Calculated properties

PBEsol run on Nb5Cu2 [I4/mmm] (remark: without LO-TO splitting) finished: maximum zone-center phonon frequency (no LO-TO splitting) = 235 1/cm